Calculated properties

| compound | case | functional | remark | result |
|---|---|---|---|---|
| AlGaN₂(0001) contacted by Pt₃Te₄ | - | r²SCAN | - | interface energy 1.20 J m-2 |
| Ga₂AsSb(110) contacted by LaPt₂ | - | r²SCAN | - | interface energy 0.12 J m-2 |
| V₆C₅(0001) (P3₁12)/ZrO₂(001) (P4₂/nmc) contact | - | r²SCAN+rVV10 with HSE06 band edges | this method failed a lab check: a barrier's change between two metals on one substrate | n-SBH 1.04 eV; p-SBH 4.65 eV |
| Al₃Sb gate on a-Al₂O₃ | - | r²SCAN | a learned potential made the glass; this method failed a lab check: effective work function on HfO₂ | WF_eff 3.772 eV |
| Si→Ge substitution at the NiSi(010)/Si(001) junction interface | areal density 1.69 × 10¹⁴ cm⁻² | r²SCAN | an idealized interface; this method failed its lab check | electron Schottky barrier height 0.50 eV; SBH for holes 0.28 eV |
| Si→Ga substitution at the NiSi(212)/Si(001) junction interface | areal density 1.69 × 10¹⁴ cm⁻² | HSE06 | this method puts another site lower; an idealized interface; the same calculation in r2SCAN failed its lab check | change in n-type Schottky barrier height (doped − undoped) 0.01 eV |
| crystalline W₃Cu gate on a-ZrO₂, with 7 interfacial O atoms per nm² | - | r²SCAN with HSE06 band edges | a learned potential made the glass; doubtful | p-SBH 3.275 eV |
| AlₓGa₁₋ₓAs (x = 0.9375)/Zn₀.₆₂₅Cd₀.₃₇₅S₀.₅₆₂₅Se₀.₄₃₇₅ heterojunction grown on GaAs(110) | - | HSE06 + SOC | - | valence band discontinuity ΔEv (positive if higher in Al₀.₉₃₇₅Ga₀.₀₆₂₅As) 0.793 eV; theoretical energy gap of Al₀.₉₃₇₅Ga₀.₀₆₂₅As 1.964 eV; theoretical energy gap of Zn₀.₆₂₅Cd₀.₃₇₅S₀.₅₆₂₅Se₀.₄₃₇₅ 2.267 eV |
| TmAu(110) (Pm3̄m)/CsBr(110) (Pm3̄m) contact | - | r²SCAN+rVV10 with HSE06 band edges | this method failed a lab check: a barrier's change between two metals on one substrate; 4f levels left out | n-SBH 1.09 eV; p-SBH 4.48 eV |
| InP(100) contacted by MoAl₅ | - | r²SCAN | - | interface energy 0.93 J m-2 |
| Bi(0001) bonded to β-silicon nitride-structured Si₃N₄(101̄0) | - | r²SCAN+rVV10 with HSE06 band edges | - | n-SBH 2.92 eV |
| 6H-SiC(0001) contacted by RhSn | - | r²SCAN with HSE06 band edges | this method failed its lab check | n-SBH 1.28 eV; p-SBH 1.63 eV |